Computed values

La<sub>2</sub>ScAlO<sub>6</sub> in No. 146 by HSE06 → calculated max. energy gap near E<sub>F</sub> 5.738 eV, calculated ε(lowest unoccupied) − ε(highest occupied) 5.738 eV